{"formula": "GaCuP₂Cl₄", "sg": "Ccce, orthorhombic", "xc": "r2SCAN+rVV10", "B_0 [GPa]": 14}
{"formula": "Sc₄Pt₅Al intermetallic", "sg": "P4/mmm, tetragonal", "xc": "DFT-r2SCAN", "B_0 [GPa]": 159}
{"formula": "TiTaMnRu intermetallic", "sg": "P4mm, tetragonal", "xc": "DFT-r2SCAN", "B_0 [GPa]": 237}
{"formula": "NiNb2O6", "sg": "P321", "xc": "r2SCAN+U", "B_0 [GPa]": 199}
{"formula": "PrCoSi", "sg": "P4/nmm", "xc": "DFT-r2SCAN", "B_0 [GPa]": 61}
{"formula": "strontium platinum antimonide (Sr₂Pt₂Sb)", "sg": "Immm, orthorhombic", "xc": "r2SCAN+rVV10", "B_0 [GPa]": 82}
{"formula": "silver iridium fluoride (Ag₇IrF₁₂)", "sg": "P-1, triclinic", "xc": "DFT-r2SCAN", "B_0 [GPa]": 45}
{"formula": "stannous sulfate (SnSO₄)", "sg": "Pnma, orthorhombic", "xc": "r2SCAN+rVV10", "B_0 [GPa]": 30}
{"formula": "SbI3Br2Cl6", "sg": "P-1", "xc": "r2SCAN+rVV10", "B_0 [GPa]": 11}
{"formula": "manganese hafnium sulfide (Mn₂HfS₄)", "sg": "P4₁22, tetragonal", "xc": "DFT-r2SCAN", "B_0 [GPa]": 72}
{"formula": "Mn₂O₂Se", "sg": "I4/mmm, tetragonal", "xc": "DFT-r2SCAN", "B_0 [GPa]": 114}
{"formula": "BaYSe2", "sg": "R-3m", "xc": "r2SCAN+rVV10", "B_0 [GPa]": 61}
{"formula": "calcium tin telluride (CaSn₂Te₄)", "sg": "Cmcm, orthorhombic", "xc": "r2SCAN+rVV10", "B_0 [GPa]": 39}
{"formula": "praseodymium cobalt bromide (Pr₆CoBr₁₀)", "sg": "P-1, triclinic", "xc": "r2SCAN+rVV10", "B_0 [GPa]": 19}
{"formula": "Sc₄P₃S", "sg": "Cmmm, orthorhombic", "xc": "DFT-r2SCAN", "B_0 [GPa]": 104}
{"formula": "Bi3ScSe6", "sg": "P21/m", "xc": "r2SCAN+rVV10", "B_0 [GPa]": 40}